Computed values

Within ωB97M-V//ωB97X-D3(BJ), the gas-phase dissociation Ru(allyl)Cl(CO)⁺ → Ru(allyl)(CO) + Cl⁺ (remark: not checked against measurements) is found to have an E_diss at 0 K of 8.69 eV.

Within HSE06 hybrid DFT, polar orthorhombic (Pca21) Hf₀.₅Zr₀.₅O₂ with In on 18.8% of the cation sites and compensating vacancies on 4.69% of the O sites (no applied stress, one SQS realization with cell contents Hf₁₃Zr₁₃In₆O₆₁) (remark: not checked against measurements; the polar phase is strongly distorted; a more distorted form of the stress-free polar phase is lower) is found to have an average ion-clamped dielectric constant ε_∞ of 4.45.

the B + Cd system (two neutral atoms in free space) (lowest-energy state found, separate α and β spatial orbitals) was studied in scalar-relativistic r²SCAN, where its ⟨S²⟩ at 0.125 Å equals 0.76, its ⟨S²⟩ at 0.15 Å equals 0.76, its ⟨S²⟩ at 0.2 Å equals 3.75, its ⟨S²⟩ at 0.25 Å equals 3.75, its ⟨S²⟩ at 0.3 Å equals 3.75 and its ⟨S²⟩ at 0.35 Å equals 3.75.

gaseous SiH3(hfac) (name: (hexafluoroacetylacetonato)silane) was studied in B2GP-PLYP-D3(BJ)//ωB97X-D3(BJ) (remark: not checked against measurements), where its vertical IE equals 10.60 eV, its adiabatic ionization energy (AIE) with the cation as a loose complex of fragments equals 9.14 eV, its E(neutral) − E(anion) with both at the neutral equilibrium geometry equals 1.06 eV, its AEA equals 1.91 eV and its vertical electron detachment energy of the anion equals 2.69 eV.

Within B2GP-PLYP-D3(BJ)//ωB97X-D3(BJ), electron attachment to an isolated SnF(NH₂)₂ molecule with dissociation into neutral SnF(NH₂) and the NH₂⁻ anion (remark: not checked against measurements) is found to have a thermodynamic energy threshold E_thr at 0 K of 0.40 eV.

An O atom (bonded to 1 In and 2 Ga; 3.67 Å from the defect) at an O vacancy (charge 0; the missing O was bonded to 1 In, 1 Ga and 1 Zn; nearest metals Ga at 1.4 Å, Zn at 2.0 Å, In at 2.0 Å, In at 3.3 Å and Zn at 3.4 Å) in amorphous 2:3:1 indium-gallium-zinc oxide was studied in LAK on r²SCAN geometries (remark: such values missed their lab check; a learned potential made the glass; the sign means little, as η is near 1), where its ¹⁷O C_Q equals -4.44 MHz.

Within LAK on r²SCAN geometries, an O vacancy (charge +1; the missing O was bonded to 2 In and 1 Ga; nearest metals Ga at 1.8 Å, In at 2.3 Å, In at 2.4 Å, Ga at 3.2 Å and In at 3.4 Å) in amorphous InGaZnO₄ with a low mass density of 5.24 g cm⁻³ (remark: not checked against measurements; a learned potential made the glass; this form is never the stable one in HSE06) is found to have a standard deviation of the full EPR spectrum due to In, Ga and H hyperfine splittings of 87.2 mT, an rms width of the whole ESR spectrum from In, Ga and H hyperfine coupling with the dominant nucleus omitted of 15.6 mT and an unpaired-spin participation ratio relative to the cell size (about 170 atoms) of 0.035.

Within r²SCAN+rVV10, one Ar atom in hydrogenated amorphous silicon carbide (SiC:H) with 42% H (modelled as Si40C44H60) (at one cell's bottleneck, centred 1.6 Å from the nearest atom of the undisturbed glass, closest contact Ar to H 2.02 Å) (remark: the glass is a bond-switching model) is found to have a hopping distance for the barrier crossing of 4.8 angstrom, a maximum net displacement of a glass atom in the jump over the barrier of 0.5 angstrom, a ΔE‡ for that one hop from the shallower to the deeper site (coarser settings) of 0.54 eV and an energy barrier for that single jump from its lower-energy side at coarser settings of 0.91 eV.

Within LC-ωPBE-D3(BJ)/SMD//B3LYP-D4, water attack that cleaves the Ge–N bond of the oxidized germanium nitride surface model Ge(OH)₃-NHGe(OH)₃ in an aqueous medium (associative mechanism in pure water, 3 extra explicit H2O, alternative to the lowest-energy path found) (remark: this method missed its lab check) is found to have a largest free energy barrier at 25 °C measured from the reactants or any preceding minimum of 62.6 kJ/mol.

the transition state for diffusion of H into the Cu(100) surface (1.7 H atoms/nm², between its most stable site on the surface and that up to 2.15 Å deep) was studied in rev-vdW-DF2, where its lower of the two H vibrational frequencies perpendicular to the path (host atoms fixed) equals 1171 cm⁻¹ and its wavenumber ν̃ of the higher of two localised H modes across the path in a static lattice equals 1299 cm⁻¹.

Within rev-vdW-DF2//r²SCAN+rVV10, Sr(C5Me5)2 adsorbed on α-cristobalite SiO2(101) with 4.9 single silanols per nm² (coverage 0.61 per nm², reacted: split into SrC10H15 (on O) and C10H16 (with H from the surface, unbound), 5 Sr-C bonds opened) (remark: the same calculation in r2SCAN+rVV10 missed its lab check; other products may be lower) is found to have an energy of reactive adsorption from the gas phase, negative for exothermic adsorption of -2.20 eV.

The C_O-Hᵢ complex in ferroelectric orthorhombic HfO₂ (charge -1, at a 4-fold site of O, C1 symmetry, local vibrational mode: the 3rd highest of 3) was studied in PBEsol at r²SCAN's lattice (remark: its lab check passed, but had no case like this; may lie within the host's longitudinal optical band), where its harmonic vibrational frequency equals 781 cm⁻¹.

Within r²SCAN-D4//ωB97X-D3(BJ), the gas-phase dissociation Os(OH)3 → Os(OH)2 + OH (remark: not checked against measurements; includes a large, rough spin-orbit shift; a ground state's spin is unsure) is found to have a dissociation energy at 0 K of 3.59 eV.

an isolated krypton atom on freestanding graphene with a one-ring, six-atom nanopore whose 6 rim carbons are replaced by nitrogen (TS geometry for crossing the membrane) was studied in r²SCAN+rVV10, where its substrate deformation energy equals 0.06 eV and its total magnetization equals 0.00 μ_B.

A Li_Zn center in ZnO (optimal growth conditions for doping, Li at -2.48 eV and Zn at -2.18 eV on a chemical-potential scale where the pure elements are 0) was studied in r²SCAN with HSE06 band edges (remark: not checked against measurements), where its formation energy at the VBM for charge state +1 equals 2.36 eV, its formation energy at the VBM for charge state 0 equals 1.73 eV, its formation energy at the VBM for charge state -1 equals 2.09 eV and its formation energy with the Fermi level at midgap equals 0.82 eV.

The recoil ejection of Al from the surface of bare α-Al2O3(0001) (primary knock-on atom Al in the topmost position, 3 Al–O bonds to the slab, directed along the normal toward vacuum, 1.37 nm² cell, 0 K) was studied in r²SCAN molecular dynamics (remark: not checked against measurements), where its residual outward E_k of escaped Al (est., E_recoil = 16.96 eV) equals 0.05 eV, its residual outward E_k of escaped Al (est., E_recoil = 17.89 eV) equals 0.97 eV and its residual outward E_k of escaped Al (est., E_recoil = 20.41 eV) equals 3.69 eV.

Within rev-vdW-DF2, the reaction CHCCCCH* → CHCCC* + CH* on Mo(110) (remark: not checked against measurements) is found to have a reaction energy relative to isolated adsorbed species, without coadsorbate interactions of -0.70 eV.

Within CCSD(T)//ωB97X-D3(BJ), the gas-phase dissociative ionization e⁻ + PH(iPr) → P(iPr) + H⁺ + 2 e⁻ (remark: not checked against measurements) is found to have a thermodynamic energy threshold E_thr at 0 K of 16.80 eV.

Within rev-vdW-DF2//r²SCAN+rVV10, the reaction N-H* + SiMe2(tBu)(NMe2) → N-SiMe2(tBu)* + HNMe2 (SiMe2(tBu)(NMe2) = (tert-butyl)(dimethylamino)dimethylsilane) on a-Si₃N₄ with an areal density of 4.3 per nm² for NH₂ and 4.3 per nm² for NH (in-plane cell area 1.16 nm²) (remark: not checked against measurements; its edge-sharing tetrahedra may be unusually reactive; one patch of a glass that a learned potential made; the slab has a lower form) is found to have a ΔE_r for forming the adsorbed products from the non-interacting reactants of -0.78 eV, a net reaction energy with reactants and products at infinite separation of -0.49 eV and a product desorption energy of 0.29 eV.

Within harmonic transition-state theory on optB88-vdW//rev-vdW-DF2, the decomposition of surface-bound C₂H₅ to surface-bound CH₃ and CH₂ on aluminum-terminated RuAl(100) (remark: the same calculation in rev-vdW-DF2 missed its lab check on barriers) is found to have a decadic logarithm of the forward rate coefficient in s⁻¹ at 200 °C of -9.9, a decadic logarithm of the forward rate coefficient in s⁻¹ at 300 °C of -5.8, a decadic logarithm of the forward rate coefficient in s⁻¹ at 400 °C of -2.9 and a log10 k_b (s⁻¹ per site, unit coverages) at 300 °C of -4.1.

Within scalar-relativistic MP2, an isolated pair of neutral Ti and Re atoms (lowest electronic state found, relative to the separate atoms) (remark: not checked against measurements; lacks spin-orbit coupling, which matters here) is found to have an E_int at R = 1 Å of 122.1 eV, an E_int at R = 1.1 Å of 70.00 eV, an E_int at R = 1.2 Å of 38.20 eV and an E_int at R = 1.6 Å of -2.363 eV.

Within HSE06 hybrid DFT, amorphous gallium zinc oxide (Ga:Zn = 1:2 in atomic ratio) with interstitial oxygen (site where it relaxes to a peroxide ion in the 0 charge state, one O coordinated to Zn at 1.92 and 2.08 Å, the other to Ga at 1.88 Å and Zn at 2.03 Å, Fermi level at the CBM, relative to ½O₂) (remark: a learned potential made the glass; not checked against measurements, and a related check on crystals missed; one site in one model) is found to have a charged-state formation energy (q = 0) of 0.95 eV.

the gas-phase transition state leading from RhH(CO)₃ and HCl to the oxidative-addition product RhH₂Cl(CO)₃ (singlet reaction channel) was studied in ωB97X-D3(BJ), where its magnitude of the imaginary wavenumber equals 769 cm⁻¹ and its Hirshfeld fragment charge (first reactant) equals 0.18 e.

Within rev-vdW-DF2, one Pt atom replacing one Al atom 4.7 Å under the Al-terminated (001) face of theta-phase CuAl₂ (remark: this method missed its lab check on pure metals) is found to have an E_f(Pt_Al) with respect to solid Pt and Al of -1.01 eV.

tetragonal Hf₀.₅Zr₀.₅O₂ in P42/nmc with Y at 6.25% and Ti at 3.12% of the cation sites and O vacancies at 1.56% of the O sites for charge neutrality (no applied stress, one SQS realization with cell contents Zr₁₅Hf₁₄Y₂TiO₆₃) was studied in r2SCAN meta-GGA (remark: not checked against measurements), where its calculated bandgap energy (counting any defect levels) equals 4.05 eV.

Within r²SCAN+rVV10, Ir/Rh(111) (single adatom) (unreacted on the surface) (remark: this method missed its lab check; the slab's magnetism may be an artefact) is found to have an energy required to remove the adatom from the surface to vacuum as a free atom of 5.16 eV.

Within optB88-vdW//rev-vdW-DF2, CH3CCH adsorbed on Si-terminated NiSi2(111) (remark: the same calculation in rev-vdW-DF2 missed its lab check on binding energies) is found to have an adsorption free energy in the harmonic approximation at 200 °C and 10 Pa of -0.41 eV, an adsorption free energy in the harmonic approximation at 300 °C and 10 Pa of -0.14 eV and an adsorption free energy in the harmonic approximation at 400 °C and 10 Pa of 0.13 eV.

the reaction W(NH₃)(g) + e⁻ → W⁺(g) + NH₃(g) + 2e⁻ was studied in r²SCAN-D4//ωB97X-D3(BJ) (remark: not checked against measurements), where its thermodynamic energy threshold E_thr at 0 K equals 8.54 eV.

Within BEEF-vdW on rev-vdW-DF2 geometries, an ordered monolayer of the thiol C12H26S (R-SH → RS* + ½ H2, R = dodecyl) on clean Ir(111) (grafting density 4.49 molecules/nm², 2 per simulation cell) (remark: not checked against measurements; a thicker slab probably binds a little more strongly) is found to have a monolayer formation energy per molecule from the uncoated substrate and the vapor (negative values favorable) of -2.10 eV.

H at the coincidence interface of Mo(110) with TiN(001) (one solute atom per 0.84 nm², matched at 12:10 surface cells, rotated by 26.2°, TiN strained by -1.9% and -4.1%) was studied in DFT (PBEsol) (remark: the same calculation in r2SCAN missed its lab check; an idealized interface, with no sites tried inside the TiN; the fracture surfaces are metastable), where its Rice-Wang change in cleavage work per impurity atom (negative when embrittling), impurity left on the Mo side of the cleaved interface equals -0.51 eV.

Within RPBE//rev-vdW-DF2, the reaction CH3O* → CH3* + O* on N/Ti-terminated TiN(100) (remark: a structure isn't fully relaxed) is found to have a barrier height from the adsorbed reactant to the transition state of 2.07 eV.

Within B3LYP-D4/C-PCM, the second transition state of Si-O bond breaking during aqueous etching of SiO₂ with H₂SO₄ (modeled by the Si(OH)₂F-OSiH₃ cluster) (3 further explicit waters, etchant at 1 mol/L, its parts already together, associative path; at this point: H transfer) is found to have a silicon–oxygen separation along the bond to the leaving group of 1.813 angstrom and a magnitude of the imaginary wavenumber of 497 cm⁻¹.